First-principles data

r²SCAN gives As2 Ga3 In1 P1 Sb1 [Pm] a mean distance from Sb to its 4 nearest neighbours of 2.622 Å and a mean distance from P to its 4 nearest neighbours of 2.476 Å.

PET-OMAD-S (machine-learned potential) predicts that Ag8 Cu1 Ni1 [Cmmm] (biaxial ε∥ = +3%, (001) plane) has an energy relative to the unstrained cell of 7.923 meV/atom and a mean in-plane stress, positive in tension of 2.425 GPa.

PBEsol predicts that C1 Si5 [P3m1] has a volume of 16.5 Å³ per atom.

PBEsol predicts that Hg1 S1 Se1 Zn1 [Cc] has a volume of 23.6 Å³ per atom.

PBEsol+DMFT gives Al1 Fe2 [I4/mcm] a largest lasting moment of a d shell in the paramagnet of 1.692 μB, a largest instantaneous moment of a d shell of 2.292 μB and a mass enhancement of the quasiparticles of 3.734.

r2SCAN+D4 predicts that Be2Zn3Se4Te [R3m] (-2% biaxial strain in the (11-20) plane) has an energy relative to the unstrained cell of 7.517 meV/atom and a mean in-plane stress, positive in tension of -2.856 GPa.

mBEEF gives Hf3S2SeTe3 [R3] (-3% biaxial strain in the (0001) plane, other dimensions held) a density of states within about 0.2 eV of the Fermi level of 0.234 states/eV per atom.

PBEsol gives As1 Au2 Cs3 K1 P1 [Pm] (biaxial ε∥ = +1%, (001) plane) (remark: doubtful) a static permittivity of 15.0.

BEEF-vdW predicts that Ca2 O6 Sc1 Ta1 [I4/m] (remark: without LO-TO splitting) has a top optical phonon of 820 cm⁻¹.

r²SCAN predicts that Sr6Ca2N4Se [R3m] (-0.8% biaxial strain in the (0001) plane) (remark: without LO-TO splitting) has a top optical phonon of 454 cm⁻¹.

r²SCAN predicts that F6 Ni1 Sc1 [R3̄] has an energy of formation of -3.06 eV per atom.

EV93 predicts that Ba1 Cr1 O1 S1 [P2₁/m] has a net moment of 0.00 μB per atom.